DFT results

With MS2, we obtain for Sn4Ge9Si3 (P3m1) a N(E) within ~0.4 eV of EF of 0.099 states/eV per atom. With MACE-MPA-0 (machine-learned potential), we obtain for Sn2HfZrO6 (P4/mmm) (remark: without LO-TO splitting) a top zone-centre optical mode of 745 cm⁻¹.